DFT results

Compound, Symmetry, Case, Method, Remark, Result, lab value
(101)-oriented Sr₄Ag surface, I4/m, 11.2 Å film, HSE12s, -, E_vac − E_F 2.5 eV, -
SrCaZn₂Si₂, P3̄m1, "neutral Zn_Si defect, 24-atom cell, from the pure elements", SevenNet-0 (machine-learned potential), -, formation energy 0.6 eV, -
Al₆N₅P, P31m, "neutral V_N defect (site 2 of 2), 36-atom cell", r²SCAN+D4, -, calculated widest band gap in the vicinity of the Fermi level 1.880 eV; calculated energy gap between occupied and unoccupied states 0.456 eV, -
(110)-oriented Pb₄SnSe₅ surface, C2/m, 8.1 Å film, N12, doubtful: it includes the strain energy of another functional's geometry, E_surf 0.3 J/m², -
NaAgGa₂Se₄, I4̄, -, r2SCAN, -, hole effective mass m_h* harmonically averaged over directions 0.449 m_e; G_Hill 12.41 GPa; modulus of elasticity (Hill average) 34.11 GPa; ω_max(Γ) of the simulation cell 256.1 1/cm; isotropic Poisson ratio (VRH) 0.375; longitudinal wave velocity of the polycrystalline aggregate 3.625 km/s, -
(112̄0)-oriented BaMgAsH surface, P3m1, 9.0 Å film, r²SCAN+D3(BJ), -, IP 4.3 eV, -
(100)-oriented ScZrIn surface, I4mm, 6.6 Å film, HSE06, -, calculated bandgap energy 0.0 eV, -
GdF3, Pnma, "(010) surface, 10.4 Å film", r2SCAN, -, E_surf 0.7 J/m², -
MgPt₄PdSb, P4/mmm, "neutral Sb_Pd defect, 28-atom cell, from the pure elements", r2SCAN, doubtful, formation energy 0.5 eV, -
MgTe, P42/mnm, "(100) surface, 11.6 Å film", HSEsol, -, calculated bandgap energy 3.4 eV, bulk MgTe (phase not stated): band gap 3.5 eV (approximate)
(100)-oriented ZrPd₇As₂ surface, I4/mmm, 8.1 Å film, vdW-DF2, -, DOS within ~0.2 eV of E_F 0.486 states/eV per atom, -
Ca₂Pd₄ZnGe₃, P4̄m2, "Ag_Pd defect (site 1 of 3), 1 in 16", r²SCAN+SOC, doubtful: it includes the strain energy of another functional's geometry, substitution energy E_sub 1.2 eV, -
V₇Ir, I4/mmm, "neutral Ir_V defect (site 1 of 3), 32-atom cell, V-rich", GAM, doubtful: it includes the strain energy of another functional's geometry, formation energy 0.8 eV, -
Zr₃TiTe₈, R3̄m, "atomically thin sheet, 3 layers", LDA, doubtful, DOS within ~0.2 eV of E_F 0.308 states/eV per atom, -
Hf₂SSe₃, -, "Te_Se defect (site 1 of 3) in a sheet, 1 in 18", r²SCAN+SOC, doubtful: it includes the strain energy of another functional's geometry, substitution energy E_sub 0.9 eV, -
C40 tantalum disilicide, P6₄22, "Au_Ta defect, 11.1% Au", vdW-DF3-opt2, -, DOS within ~0.4 eV of E_F 0.309 states/eV per atom, -